Computed values

- Al3Ti2Hf2 [P6/mmm, No. 191], -1.5% uniaxial strain along [1-100]: AM05 electronic density of states near the Fermi level (within about 0.2 eV) 0.514 states/eV per atom
- high-temperature hexagonal Al2BaO4, -1.2% biaxial strain in the (0001) plane: r²SCAN ΔE vs. the undeformed cell 3.017 meV atom⁻¹, ⟨σ∥⟩ (tension positive) -2.427 GPa
- RuPd3Te6 [Cm, No. 8]: r²SCAN electronic density of states near the Fermi level (within about 0.2 eV) 0.508 states/eV per atom
- C24H16F4I2N2 [P-1], +2.4% uniaxial strain along [010], other dimensions held: rVV10 (remark: doubtful) effective mass of electrons 6.31 m_0
- CuBiBaS2Se [Cmcm, No. 63]: GGA-PBEsol hole conductivity effective mass (directional harmonic mean) 1.143 m_0
- Sb4Ta2O11 [P-1, No. 2]: GGA-PBEsol cell volume per atom 14.3 Å^3/atom
- SrCaZr2O6 [P4/mmm]: SevenNet-0 (machine-learned potential) cell volume per atom 14.6 Å^3/atom
- In5Pd [P4/mmm, No. 123]: DFT-LDA formation enthalpy -0.19 eV atom⁻¹
- Sn8GePb7 [P-4, No. 81]: MS1 electronic density of states near the Fermi level (within about 0.4 eV) 0.197 states/eV per atom
- CHN5O3 [Cc, No. 9]: HSE06+D3 (remark: doubtful) hole conductivity effective mass (directional harmonic mean) 4.851 m_0
- ordered Sn0.125Ge0.75Si0.125 [Amm2, No. 38]: r²SCAN formation enthalpy 0.05 eV atom⁻¹
- LuVPO [Pmma], +2% biaxial strain in the (100) plane: r²SCAN cell volume per atom 17.4 Å^3/atom
- TiZnCl6 [Fm-3m, No. 225]: r²SCAN (remark: doubtful) hole conductivity effective mass (directional harmonic mean) 1.323 m_0
- Cu6Pd2BiSb [P-6m2]: r²SCAN R(589 nm) 62.13 %, refractive index n (λ = 589 nm) 2.606, optical extinction coefficient at a wavelength of 589 nm 3.811, refractive index n (λ = 193 nm) 1.187, optical extinction coefficient at a wavelength of 193 nm 1.804
- double perovskite TaAlSr2O6, +1.5% biaxial strain in the (110) plane: mBJ hole conductivity effective mass (directional harmonic mean) 1.380 m_0, median optical transition energy E_med 10.50 eV
- BiAs7S12 [Pm, No. 6], on the lattice of BiAs7Se12: LC-ωPBE computed minimum direct band gap 5.728 eV